{"formula": "CoC4N2H4F2", "sg": "Cmmm, no. 65", "xc": "rVV10", "remark": "not the ground state", "atomic volume [Å^3/atom]": 9.6}